DFT results

Within PBEsol, Ga2AgAsTe2 (I-4m2, No. 119) is found to have a softest optical mode frequency at q = 0 (negative if unstable) of 31.45 cm⁻¹.

Within r2SCAN, PdLi<sub>2</sub>O<sub>3</sub> (C2/m, No. 12) is found to have a softest optical mode frequency at q = 0 (negative if unstable) of 186.3 cm⁻¹, a direction-averaged optical dielectric constant of 6.040 and a polarization-averaged long-wavelength refractive index of 2.458.

Within PBEsol, Sc<sub>2</sub>Ba<sub>2</sub>O<sub>5</sub> (P4/mmm, No. 123) is found to have a softest optical mode frequency at q = 0 (negative if unstable) of 68.13 cm⁻¹, a direction-averaged optical dielectric constant of 4.564 and a polarization-averaged long-wavelength refractive index of 2.136.

Within MACE-MPA-0 (machine-learned potential), AlCu<sub>2</sub>Pt (F-43m, No. 216) is found to have a softest optical mode frequency at q = 0 (negative if unstable) of 113.1 cm⁻¹.

Mg<sub>4</sub>SeTe<sub>3</sub> (I-42m, No. 121) (+1.6% (001) biaxial strain, out-of-plane dimension fixed) was studied in r2SCAN, where its softest optical mode frequency at q = 0 (negative if unstable) equals 67.01 cm⁻¹, its direction-averaged optical dielectric constant equals 4.816, its polarization-averaged long-wavelength refractive index equals 2.195 and its birefringence (n<sub>e</sub> − n<sub>o</sub>) equals -0.003.

Within SevenNet-l3i5 (machine-learned potential), Sb2Ga2S5Se (C2) is found to have a softest optical mode frequency at q = 0 (negative if unstable) of 39.59 cm⁻¹.

MnFe<sub>3</sub>Ta<sub>2</sub> (R-3m, No. 166) was studied in HSE06, where its softest optical mode frequency at q = 0 (negative if unstable) equals 123.7 cm⁻¹.

Within PBEsol, GaPt<sub>2</sub>CaSr (Imm2, No. 44) (-1.5% (010) biaxial strain, out-of-plane dimension fixed) is found to have a softest optical mode frequency at q = 0 (negative if unstable) of 87.25 cm⁻¹.

L12 Pt<sub>3</sub>Zn (cell parameters taken from CoPt<sub>3</sub>) was studied in SevenNet-0 (machine-learned potential), where its softest optical mode frequency at q = 0 (negative if unstable) equals 93.87 cm⁻¹.

Within PBEsol, InZr<sub>5</sub> (Cmmm, No. 65) is found to have a softest optical mode frequency at q = 0 (negative if unstable) of 97.13 cm⁻¹.

Within HSE06, NbWMo4 (Cmmm) is found to have a softest optical mode frequency at q = 0 (negative if unstable) of 158.8 cm⁻¹.

L12 InPt<sub>3</sub> (Pm-3m, No. 221) was studied in vdW-DF, where its softest optical mode frequency at q = 0 (negative if unstable) equals 84.45 cm⁻¹.